Formula	Symmetry	Case	Method	Remark	Result
intermetallic Zr₃Ir₂PdAl₃	P6̄2m	-	PET-OMat-S (machine-learned potential)	-	bulk modulus K 146 GPa
Al₂InS₈Sr₂V	P4̄2m	-	DFT (PBEsol)	-	total magnetic moment per atom 0.14 Bohr magnetons per atom
CeTi₂B₂ (cerium titanium boride)	I4/mmm	-	hybrid DFT (HSE06)	-	mean density of states in a window of roughly ±0.2 eV centred on EF 0.827 states/eV per atom
ramsdellite TiO2	Pnma	+2% biaxial strain in the (100) plane, other dimensions held	GFN1-xTB (tight binding)	-	total energy per atom referenced to zero strain 6.148 meV atom⁻¹; average in-plane stress (σxx + σyy)/2 (tensile > 0) 4.758 GPa
Zn2Ti2SnO8	C2/m	-	hybrid DFT (HSE06)	-	calculated direct band gap 4.337 eV
BaCdSeTe	R3m	-	DFT (PBEsol)	-	average electron effective mass 0.13 mₑ
Sr2BiSbO2S3	P-1	P-1 order with 80% unlike pairs	DFT (r2SCAN)	-	formation energy from the elements -1.73 eV/atom
V₆O (vanadium oxide)	P3̄1m	-	DFT (PBEsol)	without LO-TO splitting	highest Γ-point phonon frequency 584 cm^-1